Computed values

We ran HSE06-D3(BJ)//r2SCAN+rVV10 on a full inhibitor layer of bis(dimethylamino)dimethylsilane (bound by SiMe2(NMe2)2 + H* → SiC4H12N* + C2H7N) on hydroxylated monoclinic ZrO₂(-111) with 4.5 bridging OH nm⁻² (inhibitor coverage 2.3 nm⁻² (molecules), 1.33 nm² cell) (remark: r2SCAN+rVV10 missed its lab check on layers' densities and losses) and found that its reaction energy per molecule, averaged over the layer is -1.82 eV and its ΔE for re-adding the most weakly bound molecule to the layer is -1.66 eV.
When the aqueous Sn(OH)₃-OSn(OH)₃ + F⁻ reaction (Sn–O cleavage, SnO₂ cluster model) (1 M etchant, 2 more waters treated explicitly, bond from the metal to the incoming group forms first) is calculated with LC-ωPBE-D3(BJ)/SMD//B3LYP-D4 (remark: this method missed its lab check; includes the metal's uptake of water; the metal may hold too few waters; forms with a further bridge, which can be much lower, were left out), the Gibbs free energy of the reactant complex relative to the separated reactants at 25 °C is -57.1 kJ/mol, the Gibbs free energy difference ΔG at 25 °C of transition state 1 (Sn-F formation accompanied by H transfer) with respect to the sum of the isolated reactants is -44.4 kJ/mol, the Gibbs free energy change from the separated reactants to the bond-intact intermediate bearing a new non-water ligand on the metal center at 25 °C is -101.4 kJ/mol, the G_rel(TS2) at 25 °C (Sn–O bond rupture, isolated reactants = 0) is -57.8 kJ/mol and the G_rel of the product complex (25 °C, reference: infinitely separated reactants) is -67.5 kJ/mol.
When an In atom (bonded to 6 O at 2.12 to 2.25 Å) in amorphous multicomponent oxide with In, Ga and Zn cations in a mole ratio of 3:1:2 (defect-free, melt-quenched sample 5) is calculated with DFT (r2SCAN) (remark: such values missed their lab check, which had only other elements; a learned potential made the glass), the C_Q(¹¹⁵In) is -173 MHz and the electric field gradient asymmetry parameter is 0.76.
We ran ωB97M-V/C-PCM//B3LYP-D4 on the aqueous Ge(OGeH₃)(OH)₂-OGeH₃ + HF reaction (Ge–O cleavage, GeO₂ cluster model) (microsolvated by 3 extra waters, 1 mol/L etchant, associative route) (remark: this method missed its lab check; the change with temperature is unreliable) and found that its log10 of the Eyring rate constant per bond (s⁻¹) at 80 °C and 1 M etchant is 4.3.
We ran ωB97M-V/C-PCM//B3LYP-D4 on the aqueous cleavage of the Si-N bond of Si(SiH3)(NH2)2-NHSiH3 (a cluster model of silicon-rich nitride) by F⁻ (microsolvated by 3 extra waters, 1 mol/L etchant, associative route) (remark: this method missed its lab check; the change with temperature is unreliable; the vibrations don't confirm a saddle; ωB97M-V's Si-N barriers are far below those from measured etch rates) and found that its log10 of the Eyring rate constant per bond (s⁻¹) at 80 °C and 1 M etchant is -1.3.
We ran r2SCAN+rVV10 on the reaction SiH2Cl2(g) → SiH2Cl* + Cl* (dissociative adsorption) at the two atoms of the upper terrace's last dimer (bare Si and bare Si) on otherwise H-terminated Si(001)-(2×1) with rebonded SB steps (lateral cell area of 4.73 nm²) (remark: not checked against measurements) and found that its E_ads before reaction (negative = bound) is -0.30 eV and its energy of the product relative to the separated reactants is -2.29 eV.
When the gas-phase reaction ZrCp2Cl2 + HF → ZrCp2FCl + HCl is calculated with transition-state theory on r2SCAN-D4//PBE0-D3(BJ) (remark: not checked against measurements; the barrier from the reactants' complex may be much higher), the log10(k_obs/s⁻¹) under pseudo-first-order conditions, 100 Pa co-reactant, 200 °C is 2.0, the log10(k_obs/s⁻¹) under pseudo-first-order conditions, 100 Pa co-reactant, 300 °C is 2.0 and the log10(k_obs/s⁻¹) under pseudo-first-order conditions, 100 Pa co-reactant, 400 °C is 2.0.
When a Zn atom (bonded to 4 O; 2.52 Å from the defect) at an O vacancy holding one H (charge +1; as H on metal; the missing O was bonded to 4 Zn; nearest metals Zn at 1.8 Å, Zn at 2.0 Å, Zn at 2.5 Å, Zn at 3.0 Å and Ga at 3.0 Å) in amorphous Ga-Zn oxide (Ga:Zn = 1:2) is calculated with HSE06 on r2SCAN geometries (remark: such values missed their lab check; a learned potential made the glass), the QCC C_Q for Zn-67 is 32.7 MHz.
We ran r2SCAN+rVV10 on EtCOOH adsorbed on Ir(111), with a quarter layer of O in fcc hollows (2×2) (molecularly adsorbed at 0.98 per nm²) (remark: not checked against measurements; at best metastable, as a reacted form is lower in r2SCAN+rVV10) and found that its E_slab+ads − E_slab − E_ads,free is -1.32 eV.
We ran RPBE on a single adatom of Mo on W(110) with one quarter of its top-layer sites taken by Ta (remark: not checked against measurements; the added element's arrangement is assumed) and found that its minimum activation energy for surface diffusion by hopping is 1.326 eV.
We ran DFT (r2SCAN) on cation-codoped polar orthorhombic HfO₂ containing Lu (12.5% of cation sites) and Nb (12.5% of cation sites) (stress-free, one Hf₂₄Lu₄Nb₄O₆₄ SQS, homogeneous ferroelectric reversal along the tetragonal-mediated path) (remark: the same calculation in r2SCAN+rVV10 missed its lab check; real films switch at far lower fields) and found that its theoretical intrinsic coercivity from the steepest slope of the polarization-reversal path, forward is 12.3 MV/cm and its intrinsic coercive field for backward switching, from the steepest slope of the energy path is 13.7 MV/cm.
When a slab model of the orthorhombic Pca21 Hf₀.₅Zr₀.₅O₂ (011) surface (free-standing, 4 cation layers) (P ∥ c, alternating Hf/Zr planes, 3 H₂O(ads) per face and 1 H⁺ moved (P+ face → P− face) per 37 Å²) is calculated with r2SCAN+rVV10 (remark: not checked against measurements), the diagonal component of the surface stress tensor along the 5.25 Å cell edge (tension positive) is -0.42 N/m, the surface stress component perpendicular to the 5.25 Å axis (positive in tension) is 0.48 N/m and the magnitude of the shear component of the surface stress along the 5.25 Å axis is 0.01 N/m.
We ran r2SCAN ΔSCF on r2SCAN+rVV10 geometries on a Cl atom (bonded to Sn; Cl-Sn 2.39 Å; one of 2 alike) of intact adsorbed SnCl4 on Al₂O₃ (amorphous, 7.2 surface OH per nm²) (surface coverage 0.90 nm⁻²) (remark: not checked against measurements; one small patch, and a learned potential made the glass; the surface is metastable, as it has a lower form) and found that its Cl 2p3/2 core-level shift (CLS) from the line of Cl bound to Sn in gas-phase SnCl₄ is -2.40 eV, its initial-state part of BE(Cl 2p3/2) − BE(2p3/2 of Sn-bonded Cl in SnCl₄ gas) is -1.40 eV and its final-state term of ΔBE(Cl 2p3/2) vs. gas-phase SnCl₄ (reference Cl bonded to Sn) is -1.00 eV.
When gaseous Ta(NEtMe) (name: (ethylmethylamido)tantalum) is calculated with ωB97M-V//ωB97X-D3(BJ) (remark: the singlet is spin-contaminated, so the true gap is probably about twice this), the singlet–triplet electronic energy gap (ES − ET) is 0.32 eV.
We ran r2SCAN on r2SCAN+rVV10 geometries on a surface Al atom (bonded to 6 Ru and 2 Al, and to F of the adsorbate; 0.1 Å above the adsorbate-free surface's top heavy atom; one of 2 alike) beside intact adsorbed MoF6 on pristine RuAl (110) facet (surface coverage 1.00 nm⁻²) (remark: partly dissociated, with a bond stretched by over 18%; at best metastable, as a reacted form is lower) and found that its Bader atomic charge q(Al) in the electronic ground state is 1.98 e and its final-state Bader charge of Al, including the core-hole charge is 0.75 e.
When interstitial O in alpha-GeTe (R3m) is calculated with r2SCAN+rVV10 with HSE06 band edges (remark: a lower state may be missing; spin-orbit coupling matters here, and is left out; this method missed its lab check), the (2-/0) charge transition level above the VBM is 0.09 eV and the (2-/0) charge transition level below the CBM is 0.63 eV.
We ran r2SCAN+rVV10 on one Kr atom in porous organosilica glass (SiCOH) with Me/Si = 2/3 (simulation cell: Si₂₇C₁₈O₄₅H₅₄) (at the bottleneck in one periodic cell, closest contact 2.92 Å between Kr of the gas and H of the glass, opening centred 2.56 Å from the nearest atom of the undisturbed structure) (remark: not checked against measurements; the glass is a bond-switching model) and found that its bottleneck energy of the easiest permeation path through the glass, relative to the permeant in vacuum is -0.10 eV, its ETS − E_min for diffusion (TS: highest point of the easiest path through the glass, min: lowest-energy site) is 0.15 eV and its ZPE-corrected minus uncorrected permeation barrier is 0.01 eV.
When cation-codoped polar orthorhombic ZrO₂ containing Ba (3.12% of cation sites) and Nb (6.25% of cation sites) (zero external stress, one Zr₂₉Nb₂BaO₆₄ SQS supercell, one domain, index 1 for the long axis and 3 for the polar axis, pointing along P relative to fluorite) is calculated with DFT (PBEsol) (remark: not checked against measurements), the C11 is 329 GPa, the C22 is 352 GPa, the C33 is 330 GPa, the C23 is 119 GPa, the C13 is 99 GPa and the C12 is 133 GPa.
When one additional Al atom in an H-free amorphous SiOC network with 9% C (charge state 0, averaged over cells) is calculated with PBEsol on r2SCAN geometries (remark: not checked against measurements; the glass is a bond-switching model; charge or spin leaves the guest in some cells), the barrier for 10 Å migration out of its deepest site is 2.83 eV.
When an isolated pair of neutral Cl and Cs atoms (lowest electronic state found, relative to the separate atoms) is calculated with scalar-relativistic LDA (remark: not checked against measurements), the pair potential V(r) at r = 0.6 Å is 956.0 eV, the pair potential V(r) at r = 0.7 Å is 577.8 eV, the pair potential V(r) at r = 0.8 Å is 374.0 eV, the pair potential V(r) at r = 0.9 Å is 252.8 eV, the pair potential V(r) at r = 1 Å is 174.0 eV and the pair potential V(r) at r = 1.1 Å is 120.3 eV.
When tetragonal (P42/nmc) HfO₂ doped with 6.25 at.% Ce (cation basis) (Hf₃₀Ce₂O₆₄ SQS supercell, one configuration, matched to the polar phase's (111) plane at -3% biaxial strain, own lowest-energy orientation) is calculated with DFT (PBEsol) (remark: the same calculation in r2SCAN+rVV10 missed its lab check; the tetragonal cell is distorted, and is tetragonal only on average), the mean static relative permittivity at constant strain is 21.0, the out-of-plane static dielectric constant (constant strain, fourfold axis ~55° from the surface normal) is 17.4, the smallest eigenvalue of the static εr tensor at zero strain change is 16.8, the intermediate principal static dielectric constant (strain-clamped) is 19.8 and the largest eigenvalue of the static dielectric tensor at fixed strain is 26.6.
We ran optB88-vdW//rev-vdW-DF2 on the bond scission of adsorbed CCHCHCHC that gives CCHCHCC* and H* on copper (111) (remark: not checked against measurements) and found that its ΔEr (each adsorbed species calculated separately) is 0.66 eV.
We ran vdW-DF2 on PCl₃ on a (2×2)-O overlayer at hcp hollows on Ru(0001), θ_O = 1/4 ML (molecularly adsorbed at 0.99 per nm²) (remark: at best metastable, as a reacted form is lower in r2SCAN+rVV10) and found that its min. d(P–Ru), adsorbate P to surface Ru is 2.33 Å.
When an O atom (bonded to 1 Ga and 2 Zn at 1.82 to 1.90 Å) in amorphous multicomponent oxide with In, Ga and Zn cations in a mole ratio of 1:2:1 (defect-free, melt-quenched sample 1) is calculated with HSE06 on r2SCAN geometries (remark: such values missed their lab check; a learned potential made the glass), the ¹⁷O C_Q is 5.21 MHz.